Calculated properties

PBEsol run on C1 Ge4 Pb2 Si3 (R3m, no. 160), 4.5 GPa finished: density of states within about 0.2 eV of the Fermi level = 0.249 states/eV per atom
PBE run on Al1 K1 S1 Te1 (Pmm2, no. 25), 4.5 GPa finished: density of states within about 0.2 eV of the Fermi level = 0.031 states/eV per atom
PW91 run on Al1 Ni2 Si1 (P4/mmm, no. 123) finished: density of states within about 0.2 eV of the Fermi level = 0.273 states/eV per atom, mean Fermi velocity = 7.817 10⁵ m/s
RPBE run on Ge1 Mo1 Si1 (I4mm, no. 107), (001) in-plane biaxial strain of +3%, no out-of-plane cell relaxation (remark: doubtful) finished: density of states within about 0.2 eV of the Fermi level = 0.131 states/eV per atom
rev-vdW-DF2 run on SrCaRu2O6 (Amm2) finished: density of states within about 0.2 eV of the Fermi level = 0.651 states/eV per atom
PBEsol run on Mo3 Nb1 Ti2 (Cmmm, no. 65), ε_biax = +1.2% in the (001) plane finished: density of states within about 0.2 eV of the Fermi level = 1.034 states/eV per atom, energy relative to the unstrained cell = 3.175 meV/atom, mean in-plane stress, positive in tension = 2.938 GPa
PBEsol run on Ge4 Hf3 Ti1 (Cmmm, no. 65) finished: density of states within about 0.2 eV of the Fermi level = 0.277 states/eV per atom
PBE run on rock-salt TiN (Fm-3m) finished: density of states within about 0.2 eV of the Fermi level = 0.429 states/eV per atom, mean Fermi velocity = 6.954 10⁵ m/s
BLYP run on Ge1 Nb1 Si1 Zr1 (Pmmm, no. 47) finished: density of states within about 0.2 eV of the Fermi level = 0.498 states/eV per atom
LAK run on Ag1 Co1 Ru2 (Pmmm, no. 47) finished: density of states within about 0.2 eV of the Fermi level = 0.587 states/eV per atom, spin polarisation near the Fermi level = -17.39 %, largest spin moment on one atom = 2.125 μB
r2SCAN+D3(BJ) run on Ge1 Hg2 O5 Sn1 (P3m1, no. 156), 1.5 GPa finished: density of states within about 0.2 eV of the Fermi level = 0.159 states/eV per atom
PBEsol run on As3 Cu1 Mg4 (P-6m2, no. 187) finished: density of states within about 0.2 eV of the Fermi level = 0.172 states/eV per atom
PBEsol run on Mo2RuCo (P4/mmm) finished: density of states within about 0.2 eV of the Fermi level = 0.931 states/eV per atom, mean Fermi velocity = 4.617 10⁵ m/s, shear modulus (Hill average) = 128.5 GPa, Young's modulus (Hill average) = 336.1 GPa, elastic constant C11 = 529.5 GPa, elastic constant C12 = 110.2 GPa
PBE run on Bi2 Fe2 Li1 Na1 (P4mm, no. 99) finished: density of states within about 0.2 eV of the Fermi level = 0.333 states/eV per atom, largest spin moment on one atom = 2.642 μB
LDA run on C2 Co3 Mg2 Ni3 (P-4m2, no. 115), ε_biax = +1.5% in the (001) plane finished: density of states within about 0.2 eV of the Fermi level = 0.606 states/eV per atom, energy relative to the unstrained cell = 6.610 meV/atom, mean in-plane stress, positive in tension = 6.654 GPa
PBE run on Bi1 Cl1 Fe1 (Pmn2₁, no. 31) finished: density of states within about 0.2 eV of the Fermi level = 0.752 states/eV per atom, spin polarisation near the Fermi level = -40.04 %, largest spin moment on one atom = 2.389 μB